With r2SCAN+rVV10, we obtain for the tetragonal Cs<sub>2</sub>AuH<sub>2</sub>(001) surface (I4/mmm, #139) a specific surface energy of 0.28 J m-2.

Calculations on tetragonal PbHg<sub>3</sub>In<sub>2</sub>Te<sub>8</sub> (P-4, #81) with r2SCAN+rVV10 yield a modulus of rigidity (G) of 13 GPa and a modulus of elasticity in tension of 35 GPa.

With HSE06, we obtain for tetragonal ordered Hf<sub>0.5</sub>Ti<sub>0.5</sub>O<sub>2</sub> (I4<sub>1</sub>/amd, #141) a calculated band gap E<sub>g</sub> of 5.30 eV. Measurements on Hf0.5Ti0.5O2 (orthorhombic, Pbcn) find an optical gap of 3.42 eV (film, annealed, indirect allowed transition, XPS Hf:Ti 0.38:0.62, optical absorption).

With r2SCAN+rVV10, we obtain for Al2SbAs (R3m) a modulus of rigidity (G) of 37 GPa and a modulus of elasticity in tension of 94 GPa.